Compound; System; Method; Remark; Result
a-In–Ga–Zn–O with cation ratio In:Ga:Zn = 1:1:2; "O atom (bonded to 1 In, 2 Ga and 1 Zn; to 1 In and 2 Ga without the defect; 3.40 Å from the defect) at an O vacancy holding one H (charge -1; as H on metal; the missing O was bonded to 1 In, 1 Ga and 2 Zn; nearest metals Zn at 2.1 Å, In at 2.3 Å, Zn at 2.3 Å, Ga at 2.5 Å and Ga at 3.4 Å)"; HSE06 on r2SCAN geometries; "such values missed their lab check; a learned potential made the glass; metals trap two of the electrons, and in HSE06 such forms are almost never as stable as charge +1; includes a lasting rearrangement of the glass"; ¹⁷O quadrupole coupling constant (C_Q) 2.01 MHz
low-density a-InGaZnO₄ model with ρ = 5.53 g·cm⁻³; "O atom (neighbours Ga at 1.81 Å (which has 5 O), Zn at 1.93 Å (4 O), Zn at 1.96 Å (4 O); 3.48 Å from the defect) at an O vacancy holding one H (charge +1; as H on metal; the missing O was bonded to 1 Ga and 3 Zn; nearest metals Ga at 1.9 Å, Zn at 2.1 Å, Zn at 2.7 Å, Zn at 3.3 Å and Zn at 3.4 Å)"; HSE06 on r2SCAN geometries; "such values missed their lab check; a learned potential made the glass"; "¹⁷O quadrupole coupling constant (C_Q) -3.75 MHz; quadrupolar asymmetry parameter ηQ 0.84"
a-In–Ga–Zn–O with cation ratio In:Ga:Zn = 4:2:3; "O atom (bonded to 1 Ga and 3 Zn; 2.63 Å from the defect) at an O vacancy (charge 0; the missing O was bonded to 2 In and 2 Zn; nearest metals In at 1.7 Å, In at 2.2 Å, Zn at 2.2 Å, Zn at 2.6 Å and In at 3.4 Å)"; r²SCAN; "such values missed their lab check; a learned potential made the glass"; "¹⁷O quadrupole coupling constant (C_Q) 1.65 MHz; quadrupolar asymmetry parameter ηQ 0.74"
amorphous In-Zn oxide (In:Zn = 5:1); "O atom (bonded to 3 In; to 3 In and 1 Zn without the defect; 3.63 Å from the defect) at an O vacancy holding one H (charge +1; as H on metal; the missing O was bonded to 4 In; nearest metals In at 2.0 Å, In at 2.2 Å, In at 2.8 Å, In at 3.0 Å and In at 3.6 Å)"; r²SCAN; "such values missed their lab check; a learned potential made the glass"; "¹⁷O quadrupole coupling constant (C_Q) 3.80 MHz; quadrupolar asymmetry parameter ηQ 0.20"
amorphous In-Ga-Zn oxide (In:Ga:Zn = 1:3:6); "O atom (bonded to 1 Ga and 2 Zn; 3.73 Å from the defect) at interstitial H (charge -1; as a hydroxyl; nearest metals Zn at 2.5 Å, Zn at 2.5 Å, Zn at 2.6 Å, Zn at 2.8 Å and Zn at 3.0 Å)"; HSE06 on r2SCAN geometries; "such values missed their lab check; a learned potential made the glass; it may ionize in a larger cell; metals trap two of the electrons, and in HSE06 such forms are almost never as stable as charge +1"; ¹⁷O quadrupole coupling constant (C_Q) 5.46 MHz
a-In–Ga–Zn–O with cation ratio In:Ga:Zn = 10:1:1; "O atom (bonded to 3 In and 1 Zn; 3.58 Å from the defect) at an O vacancy (charge +2; the missing O was bonded to 3 In; nearest metals In at 2.1 Å, In at 2.3 Å, In at 2.5 Å, In at 2.9 Å and In at 3.4 Å)"; HSE06 on r2SCAN geometries; "such values missed their lab check; a learned potential made the glass; the sign means little, as η is near 1"; ¹⁷O quadrupole coupling constant (C_Q) 2.26 MHz
a-In–Ga–Zn–O with cation ratio In:Ga:Zn = 5:1:3; "O atom (bonded to 4 In; 3.65 Å from the defect) at an O vacancy (charge +2; the missing O was bonded to 4 In; nearest metals In at 2.2 Å, In at 2.4 Å, In at 2.4 Å, In at 2.4 Å and Zn at 3.6 Å)"; LAK on r2SCAN geometries; "such values missed their lab check; a learned potential made the glass"; ¹⁷O quadrupole coupling constant (C_Q) -1.98 MHz
a-In–Ga–Zn–O with cation ratio In:Ga:Zn = 2:1:1; "O atom (bonded to 1 In, 1 Ga and 2 Zn; 2.73 Å from the defect) at an O vacancy holding one H (charge -1; as H on metal; the missing O was bonded to 3 In and 1 Zn; nearest metals In at 2.0 Å, In at 2.1 Å, Zn at 2.3 Å, In at 2.5 Å and Zn at 3.3 Å)"; LAK on r2SCAN geometries; "such values missed their lab check; a learned potential made the glass; it may ionize in a larger cell; metals trap two of the electrons, and in HSE06 such forms are almost never as stable as charge +1; includes a lasting rearrangement of the glass"; ¹⁷O quadrupole coupling constant (C_Q) 2.62 MHz